DFT results

Compound, System, Theory, Remark, Result
amorphous indium gallium zinc oxide with an atomic ratio of In:Ga:Zn = 10:1:1, "O atom (bonded to 4 In; 2.99 Å from the defect) at an O vacancy (charge +2; the missing O was bonded to 3 In and 1 Ga; nearest metals Ga at 2.0 Å, In at 2.3 Å, In at 2.4 Å, In at 2.9 Å and In at 3.5 Å)", r2SCAN meta-GGA, "such values missed their lab check; a learned potential made the glass; includes a lasting rearrangement of the glass; the sign means little, as η is near 1", quadrupole coupling C_Q of ¹⁷O -2.16 MHz; field-gradient asymmetry η 0.98
gaseous IrH(PF3)4, partial pressure 10 Pa in 100 Pa of N2, unimolecular rate theory on r2SCAN-D4//PBE0-D3(BJ), the same calculation in ωB97M-V missed its lab check on main-group rates, log10 of an upper bound on the total one-step unimolecular decomposition rate in s⁻¹ (200 °C) 0.5